Calculated properties

At the r2SCAN+D3(BJ) level, W incorporated on the Ta sublattice (WTa) in NaBi2TaO6 (space group R3, #146) (1/4 substitution) (remark: doubtful: differences from other cells or methods may come from unequal k-meshes, smearings or other settings) shows a largest spin moment on one atom of 0.437 μB.
According to r2SCAN+D3(BJ), a sheet of Mo2SSe2Te (space group C2/m, #12) (layer count 1) has a formation energy of -0.61 eV per atom.